Calculated properties

PBE gives silver orthoborate (space group R-3c, #167) ((0001) plane strained biaxially by +0.75%) an energy relative to the unstrained cell of 0.261 meV/atom and a mean in-plane stress, positive in tension of 0.344 GPa.

PET-MAD-S 1.6 (machine-learned potential) gives AgCu₅Sn₂ (space group Pm, #6) ((010) plane strained biaxially by -2%) a volume of 15 Å³ per atom.